First-principles data

## NiAl in Pm$\bar{3}$m, no. 221, under uniaxial tension along [221], all other stress components relaxed
r2SCAN results
Cauchy stress at 1% tensile strain: 2.61 GPa
Cauchy stress at 2.5% tensile strain: 6.33 GPa
Cauchy stress at 5% tensile strain: 11.7 GPa
Cauchy stress at 7.5% tensile strain: 16.2 GPa

## a single Pd adatom on Rh(110)
r2SCAN+rVV10 results
remark: this method missed its lab check on metal adatoms; the slab's magnetism may be an artefact
adatom binding energy relative to the free atom (negative = bound): -4.444 eV

## Sc(N(CH$_{3}$)$_{2}$)3 + H → Sc(CH$_{3}$NCH$_{2}$)(N(CH$_{3}$)$_{2}$)2 + H$_{2}$ in the gas phase
PW6B95-D3(BJ)//ωB97X-D3(BJ) results
remark: the same calculation in ωB97M-V missed its lab check on transition metals' reaction enthalpies
heat of reaction ΔH at 298 K: -99.8 kJ mol⁻¹

## alpha-Al2O3 in R-3c, Ca on Al's site next to interstitial H, charge -1, spin 1/2, about C1 symmetry, nucleus: O with 4 Al at 1.86 to 2.01 Å and 1 H at 2.01 Å, 2.01 Å from the atom with the most spin
HSE06 results
remark: this charge is never the stable one
N$_{p}$↑ − N$_{p}$↓ in the atom's PAW sphere: 0.045 electrons

## H-terminated Si(111) (one H per surface Si atom), one impact of a neutral 25 eV Ar atom, normal incidence, impact parameter 1.72 Å to H (1.5 Å above the top) and 1.72 Å to Si (at the top), slab at 0 K, at the instant of peak force on the projectile
r2SCAN results
remark: not checked against measurements; one trajectory, not a mean
E$_{pot}$ relative to the resting slab plus the isolated projectile: 16.78 eV

## beta-Si$_{3}$N$_{4}$ (10$\bar{1}$0) (clean surface), C atom (bonded to 3 H, and to Si of the surface) of intact adsorbed GaMe3, areal coverage of 0.76 per square nanometer
r2SCAN ΔSCF on r2SCAN+rVV10 geometries results
remark: not checked against measurements; partly dissociated, with a bond stretched by over 18%; at best metastable, as a reacted form is lower; less sure, as electrons probably drifted into a level that the hole pulls down
C 1s XPS chemical shift vs. gas-phase Ga(CH3)3 (C bonded to 3 H and Ga): 2.00 eV
final-state relaxation contribution to the C 1s BE shift with respect to the C atom bonded to 3 H and Ga in the gas-phase TMG molecule: -1.37 eV

## CaF$_{2}$ in Fm$\bar{3}$m, no. 225, substitutional O impurity at the F site paired with a substitutional Y impurity at the Ca site, charge 0, C3v symmetry, local vibrational mode: the 2nd highest of 2, 2-fold degenerate
PBEsol at r2SCAN's lattice results
remark: may lie within the host's longitudinal optical band
harmonic frequency: 439 cm^-1

## H-terminated Ge(110) (one H per surface Ge atom), etch step (*Ge)(*GeH)2GeF + HCl(g) → (*GeH)2GeClF + *GeH (HCl breaking the Ge-Ge back bond), simulation box with 1.36 nm² in-plane area
r2SCAN+rVV10 results
remark: this method missed its lab check on barriers
activation energy from the adsorbed state: 1.84 eV
energy of the transition state with respect to the infinitely separated reactants: 1.52 eV
reverse barrier: 1.76 eV

## the reaction Si2H6* → 2 SiH3* on Ru(10-15) precovered with 5.9 Si per nm², 1.35 nm² cell
harmonic transition-state theory on optB88-vdW//rev-vdW-DF2 results
remark: the same calculation in rev-vdW-DF2 missed its lab check on clean surfaces' barriers
base-10 logarithm of the per-site reverse rate constant in s⁻¹ at 300 °C and unit coverages: -1.6
log10 of the reactive sticking coefficient at 300 °C: 0.0

## α-quartz SiO2(10-10) with 7.6 vicinal silanols per nm², band of the symmetric C-H stretch of CH3 bonded to Si (3 modes per cell) at the reacting site after the step O-H* + SiMe3(NMe2) → O-SiMe3* + HNMe2, 1.3 nm² cell
r2SCAN+rVV10 results
remark: the product may have lower forms
bond length averaged over the stretching bonds: 1.094 angstrom
k$_{∥}$ (Cartesian, interatomic, along the bond): 30.1 eV/Å²

## fluorinated β-Ga$_{2}$O$_{3}$(010) with 2.9 terminal and 8.7 bridging F per nm², etch step *GaF2 + HCl(g) → *GaF2-Cl + H (on 1 O) (HCl splitting its H-Cl bond), at a site with one Ga that starts bonded to F at 1.75, F at 1.99, O at 1.87, O at 1.87 and O at 2.05 Å, 1.37 nm² cell
r2SCAN+rVV10 results
remark: the surface is metastable, as it has a lower form; charges from the smooth valence density
Bader effective charge of the reacting O atom at the reaction's saddle point: -1.25 e
Bader effective charge of the reacting Ga atom at the reaction's saddle point: 2.01 e
Bader effective charge of the reacting Cl atom at the reaction's saddle point: -0.45 e
Bader effective charge of the reacting H atom at the reaction's saddle point: 0.47 e

## Ti in P6$_{3}$/mmc, no. 194, N$_{i}$ diffusion, highest-energy TS for 3D migration, N neighbors: 5 Ti
r2SCAN results
Bader charge on N: -1.78 e
Bader atomic volume of nitrogen: 12.3 Å^3

## molybdenum on the silicon site near the a-SiO$_{2}$/1L-MoS$_{2}$ interface, at a depth of 3.1 Å in amorphous SiO$_{2}$ from interface 2, 4-fold coordinated by O
HSE06+D3(BJ) results
remark: one site in one model; the defect moves or rebonds away from this site
M$_{tot}$ (spin) for charge state -1: 1 μB
shortest bond length of the Mo atom, to O, charge state -1: 1.655 angstrom
IAO charge of the Mo atom, charge state -1: 1.78 e
Hirshfeld spin population of the most spin-polarized atom, Mo, charge state -1: 0.83 μB

## (01$\bar{1}$2) facet of InF$_{3}$, ligand transfer F* + GaCl3 → Cl* + GaFCl2, which hands Cl to a top In atom (originally bonded to 6 F), periodic surface cell, 1.17 nm² in area
transition-state theory on r2SCAN+rVV10 results
remark: this method missed its lab check on barriers; a higher saddle may lie on the way; the products lie above the transition state
base-10 logarithm of the forward rate constant in s⁻¹ at 150 °C, with the adsorbed state as the initial state: 2.9
base-10 logarithm of the forward rate constant in s⁻¹ at 250 °C, with the adsorbed state as the initial state: 4.6
base-10 logarithm of the forward rate constant in s⁻¹ at 350 °C, with the adsorbed state as the initial state: 5.8

## monoclinic HfO2 in P21/c, N on O's site next to Ta on Hf's site, on the O site with 4 Hf neighbours at a mean 2.20 Å, net spin 1 μB at charge -1 and 2 μB at charge -2
DD-r2SCAN results
remark: the pair isn't bound at some charges
mass-weighted atomic displacement between the relaxed -1 and -2 charge states: 1.30 amu^½ Å
ΔR$_{max}$ between charge states -1 and -2: 0.10 angstrom

## bare (111)-oriented platinum surface, Cl atom (in BCl2; bonded to B, and to Pt of the surface) of the adsorbed product of the step BCl3 → BCl2* + Cl*, areal coverage of 0.94 per square nanometer
PBEsol ΔSCF on r2SCAN+rVV10 geometries results
remark: its lab check passed, but had no case like this; the program warned about the relaxation's electronic state; the product may have lower forms
binding energy of the Cl 2p3/2 photoemission line (zero at the Fermi level, calibrated using one measured line): 198.56 eV

## zinc-blende ZnSe in F$\bar{4}$3m, no. 216, substitutional Cu impurity at the Zn site, global-minimum configuration found for each charge state
HSE06 results
remark: not checked against measurements
one third of the trace of the isotropic elastic dipole tensor, Tr(P)/3, in the -1 charge state with the Fermi energy at the valence-band edge (positive if the defect expands the lattice): -1.7 eV

## a Si dangling bond (backed by three O) with added S near the interface of SiO2 on the polar faces of 4H-SiC, 4.6 Å into the amorphous SiO2 from interface 1, the Si face, (0001), of 4H-SiC against SiO2
r2SCAN results
remark: one site in one model; shallow levels aren't counted; a lower structure may be missing
most stable defect charge state at the valence-band edge of 4H-SiC: 0.00 e
q at E$_{F}$ = E$_{CBM}$ (4H-SiC): -1 e

## wurtzite CdSe (P6₃mc) containing 1.1×10²¹ cm⁻³ of Al on the Cd site (6.25% substitution), periodic dopant array, charge state q = 0, cell fixed to the undoped r2SCAN+rVV10 lattice, no SOC
HSE06 on r2SCAN geometries results
remark: this method missed its lab check
calculated doping-induced band gap change between the host-like band edges: -0.147 eV

## amorphous indium gallium oxide with an atomic In:Ga ratio of 2:1, O atom (neighbours Ga at 1.89 Å (which has 4 O), In at 2.25 Å (6 O), In at 2.26 Å (6 O), In at 2.36 Å (6 O)), quenched sample no. 8, free of defects
r2SCAN ΔSCF results
remark: not checked against measurements; a learned potential made the glass
oxygen 1s core-level binding energy minus its mean value in the film without defects: 0.02 eV

## cubic Y$_{2}$O$_{3}$, substitutional F impurity at the O site paired with a substitutional Zr impurity at the Y site, charge +1, spin 1/2, on the Y site with 6 O at a mean 2.28 Å, about C1 symmetry, nucleus: Zr with 5 O at 2.06 to 2.25 Å, part of the defect and with the most spin
DD-PBE0 on HSE06 geometries results
remark: hardly checked against measurements for such a metal; the orbital term is left out, and may be large; the isotropic part lacks core polarization
anisotropic component (A∥ − A$_{iso}$)/2 of the ⁹¹Zr hyperfine tensor: -8.10 MHz

## AlH2(CH3) adsorbed on Al/Ru-terminated RuAl(110)
detailed balance with unit sticking on r2SCAN+rVV10//rev-vdW-DF2 results
remark: the same calculation in rev-vdW-DF2 missed its lab check on binding energies; a bond is so stretched that an adsorbate may be little more than its pieces; the slab's lower magnetic state isn't used
log10(k$_{des}$/s⁻¹) at 200 °C: -30.1
log10(k$_{des}$/s⁻¹) at 300 °C: -22.0
log10(k$_{des}$/s⁻¹) at 400 °C: -16.4

## AlN(0001), with three F for every four top Al atoms, surface F atom (bonded to Al, and to Si of the adsorbate; level with the adsorbate-free surface's top heavy atom) beside reacted SiH2Cl2 (split into ClH2Si (on Al and F) and Cl (on Al)), coverage 1.00 per nm²
HSE06 ΔSCF on r2SCAN+rVV10 geometries results
remark: its lab check passed, but had no case like this; the slab has an unscreened polarization field; the slab's own field lowers the top's lines by roughly 0.55 eV against the substrate's; other products may be lower
BE(F 1s) relative to E$_{vac}$ of the surface prior to adsorption (single-line experimental calibration): 694.73 eV

## (100) surface of Si$_{0.5}$Ge$_{0.5}$ in the 2×1 reconstruction with one H at each end of every dimer, etch step (*Si)SiH3 → *SiH + SiH2(g) (SiH2 leaving; once the site has reacted with 2 H2), at the Si initially bonded to H at 1.48, 1.48 and 1.49 Å and to Si at 2.35 Å, breaking its 1.48 Å and 2.35 Å bonds, 1.22 nm² cell
HSE06-D3(BJ)//r2SCAN+rVV10 with a ωB97M-V cluster correction results
remark: r2SCAN+rVV10 missed its lab check on desorption; may include the relief of strain in an etched pit; one random arrangement of the alloy
reaction energy ΔE with the products at infinite separation: 2.54 eV

## gaseous WCl5(OSiMe3), name: pentachloro(trimethylsiloxo)tungsten
PBE0-D3(BJ)//ωB97X-D3(BJ) results
remark: not checked against measurements; the ion is at best metastable
adiabatic ionization energy: 9.31 eV

## amorphous phase of In-Ga-Zn-O with 5:1:3 cation stoichiometry, mean spectrum of 48 random O atoms, undefected, smeared by 1 eV, with the energy correction that puts the ZnO peak at its measured position
LAK with a full core hole on r2SCAN geometries results
remark: such values missed their lab check; a learned potential made the glass
oxygen K-edge XAS onset (0.25 Mb cross-section threshold): 531.64 eV
O K-edge XAS intensity-weighted average energy (IWAE, 528–548 eV): 538.40 eV
O K-edge XAS peak position (1st of 2 peaks): 533.9 eV
O K-edge NEXAFS peak energy (2nd peak out of 2): 537.2 eV

## V_O–H complex near the a-La$_{2}$O$_{3}$/a-SiO$_{2}$ interface, 3.1 angstroms inside the La$_{2}$O$_{3}$ (amorphous) from interface 1
HSE06 results
remark: one site in one model; this method missed its lab check
139La isotropic hyperfine interaction at the main spin-bearing atom, charge state 0: 144.5 MHz

## hydroxylated wurtzite ZnO(0001) (5.6 bridging OH/nm²), surface Zn atom (bonded to 3 O, and to N of the adsorbate; 1.1 Å below the adsorbate-free surface's top heavy atom; one of 2 alike) beside intact adsorbed Hf(NMe2)4, areal coverage of 0.92 per square nanometer
r2SCAN ΔSCF on r2SCAN+rVV10 geometries results
remark: its lab check passed, but had no case like this; the slab has an unscreened polarization field; a bond of the surface opens
final-state contribution to the Zn 2p3/2 core-level shift relative to the substrate peak: -0.03 eV

## HF/HCl attack on the Si–O bond of Si(NH$_{2}$)(OH)$_{2}$–OSiH$_{3}$ (SiON cluster model) in water, explicit solvation by 3 extra waters, 1 molar etchant in preassociated form, associative channel
ωB97M-V/SMD//B3LYP-D4 results
remark: this method missed its lab check
E$_{el}$(reactant complex) − E$_{el}$(separated reactants): -101.2 kJ mol⁻¹
electronic energy of the first transition state (Si-F bond formation) relative to the separated reactants: -87.0 kJ mol⁻¹
first-intermediate (adduct) electronic energy relative to the free reactants: -142.0 kJ mol⁻¹
TS2 electronic energy (H transfer, vs. free reactants): -100.6 kJ mol⁻¹
ΔE$_{elec}$ of INT2 (adduct) vs. separated reactants: -108.5 kJ mol⁻¹
E$_{elec}$(TS3, Si–O cleavage) − ΣE_elec(isolated reactants): -94.2 kJ mol⁻¹

## amorphous phase of In-Ga-Zn-O with 3:1:1 cation stoichiometry, O atom (neighbours Ga at 1.86 Å (which has 4 O), Zn at 1.92 Å (4 O), In at 2.09 Å (6 O); 2.47 Å from the defect) at an O vacancy holding two H (charge 0; as two H on metals; the missing O was bonded to 1 In and 2 Ga; nearest metals Ga at 2.0 Å, Ga at 2.2 Å, In at 2.7 Å, In at 3.4 Å and In at 3.6 Å)
r2SCAN results
remark: such values missed their lab check; a learned potential made the glass
¹⁷O quadrupolar coupling constant C_Q: 3.93 MHz
EFG tensor asymmetry: 0.54

## polar orthorhombic (Pca21) Hf$_{0.25}$Zr$_{0.75}$O$_{2}$ with Ti on 3.12% of the cation sites, fully relaxed, one Zr$_{24}$Hf$_{7}$TiO$_{64}$ SQS, uniform switching through the tetragonal P4_2/nmc structure
r2SCAN+rVV10 results
mean distance moved by the anions relative to the cations: 0.569 angstrom
anion effective charge Z$_{eff}$ averaged over its displacement: -1.97 e

## phosphorus-doped γ-InSe, R3m, with P substituting for 2% of the Se atoms (3.4×10²⁰ /cm³), bulk layered crystal, periodic array of neutral dopants, site beside 3 In (in its layer's lower half, along z), at the undoped r2SCAN+rVV10 lattice, site symmetry 3m
r2SCAN on r2SCAN+rVV10 geometries results
remark: the same calculation in HSE06 missed its lab check; another form is close in energy, and other methods may prefer it
Δm*$_{opt}$/m*$_{opt}$ due to SOC (undoped host, rigid bands, same p): 1 %